Calculated properties

Crystal  Space group  Theory  E_onset (α = 10 μm⁻¹) [eV]  Optical reflectivity at a wavelength of 589 nm [%]  RI at 589 nm  Optical constant k at λ = 589 nm  RI at 193 nm  Optical constant k at λ = 193 nm
NaGaTe₂  P-4m2, tetragonal  PBE0  3.542  19.20  2.555  0.105  2.516  1.629